crystal & space group & theory & distance to the next valence band [eV] \\
\hline
KNaSnS3 & No. 63 & r2SCAN+rVV10 & 0.00 \\